a single Al adatom on Al(111) with Mo in a quarter of its top layer / r2SCAN+rVV10 (remark: not checked against measurements; the slab's magnetism may be an artefact; the added element's arrangement is assumed) / exchange diffusion barrier with a surface atom 0.241 eV
wurtzite GaN with Mg on 16.7% of the cation sites and Zr on 16.7% of the cation sites, (0001) film at +2% biaxial strain, one quasi-random Ga32Mg8Zr8N48 cell, uniform polarization reversal through the layered hexagonal structure / r2SCAN+rVV10 / anion switching displacement relative to the cations (mean) 1.094 Å / average effective charge carried by an anion during switching -3.08 e
GaP:S (F-43m, [S] = 1.5×10²¹ cm⁻³, 6.25% of the P sublattice), periodic array of neutral dopants, at the undoped r2SCAN lattice, no spin-orbit coupling / HSE06 on r2SCAN geometries (remark: not checked against measurements) / doping-induced shift of the lowest level of the split conduction band edge -0.152 eV / spectral weight of the lowest sublevel of the split CBM 80 % / shift of the second-lowest split CBM level upon doping 0.234 eV / spectral weight of the second-lowest sublevel of the split CBM 19 %
a single Sn adatom on Pt(111) / GGA-PBEsol (remark: the same calculation in r2SCAN+rVV10 missed its lab check on barriers) / lowest-barrier direction's hop activation energy 0.177 eV
Si2Ti [Cmcm], B_i diffusion, on the way B takes a site of Si and pushes that atom out / r2SCAN+rVV10 on rescaled r2SCAN geometries (remark: not checked against measurements; one hop wasn't confirmed by a DFT saddle, so a barrier may be higher; reaching this path from the most stable site may cost more) / classical migration barrier in the [001] direction (no zero-point correction) 1.36 eV / ZPE-corrected migration barrier in the [001] direction (ZPE from r2SCAN) 1.32 eV
free-standing HfO2 slab (parent phase: polar orthorhombic Pca21, orientation: (011), cation layers: 8), polar axis c, with 3 H2O taken up on each face and 1 × (H⁺ taken off on the positive face and H⁺ added on the negative face) per 37 Å² cell / PBEsol on r2SCAN+rVV10 geometries (remark: not checked against measurements; the bare film is only metastable) / ΔE_ads per cell for H2O on the clean film (negative for exothermic adsorption) -9.269 eV
a-InGaZnO4 model prepared by cooling at 3 K/ps, O atom (neighbours Zn at 1.94 Å (which has 4 O), Zn at 2.03 Å (4 O), Zn at 2.11 Å (4 O), In at 2.13 Å (6 O); 3.46 Å from the defect) at an O vacancy (charge +2; the missing O was bonded to 2 In and 2 Zn; nearest metals Zn at 2.1 Å, In at 2.2 Å, In at 2.3 Å, Zn at 2.5 Å and Ga at 2.7 Å) / LAK on r2SCAN geometries (remark: such values missed their lab check; a learned potential made the glass; includes a lasting rearrangement of the glass) / electric quadrupole coupling constant C_Q of the O-17 nucleus -2.95 MHz / EFG tensor asymmetry 0.45
A-La2O3, N substituting for O neighboring Sr substituting for La (NO–SrLa), charge +3, at a 4-fold site of O, C1 but nearly Cs symmetry, atom: the defect's N, with 2 O, 1 Sr and 3 La as neighbours / r²SCAN / highest local vibrational mode (LVM) frequency with only this atom allowed to move 863 1/cm / Einstein wavenumber along the intermediate principal axis (all other atoms fixed) 713 1/cm / lowest principal Einstein frequency of the atom with the rest of the lattice held fixed 233 1/cm